First-principles data

| compound | symmetry | method | remark | result |
|---|---|---|---|---|
| Nb$_{3}$MoSi$_{8}$ | P2/m, #10 | DFT-PBE | - | formation energy -0.46 eV per atom |
| GeBiSbS$_{4}$ | I$\bar{4}$m2, #119 | SevenNet-0 (machine-learned potential) | without LO-TO splitting | maximum zone-center phonon frequency (no LO-TO splitting) 214 1/cm |